formula	case	method	remark	core-level Ru 3d5/2 binding-energy shift (relative to the substrate's own line) [eV]	initial-state part of the Ru 3d5/2 shift (relative to the substrate's own line) [eV]	final-state (screening) part of the Ru 3d5/2 shift (relative to the substrate's own line) [eV]
pristine RuAl(110)	surface Ru atom (bonded to 6 Al and 4 Ru, and to Mo of the adsorbate; 0.3 Å below the adsorbate-free surface's top heavy atom) beside intact adsorbed MoF6, adsorption density 1.00 nm⁻²	r2SCAN ΔSCF on r2SCAN+rVV10 geometries	its lab check passed, but had no case like this; partly dissociated, with a bond stretched by over 18%; at best metastable, as a reacted form is lower	0.56	0.48	0.08